Simulation summary

stannite-type Cu₂CdSiTe₄, +1% biaxial strain in the (001) plane
functional: DFT-HSE06
mean atomic volume: 28 Å^3/atom

Mg₂ScIn (P4/mmm, no. 123)
functional: rVV10
mean atomic volume: 22 Å^3/atom